DFT results

MACE-MPA-0 (machine-learned potential) gives Li2TiTeO6 (Fm-3m) (remark: without LO-TO splitting) a maximum zone-center phonon frequency (no LO-TO splitting) of 853 cm⁻¹.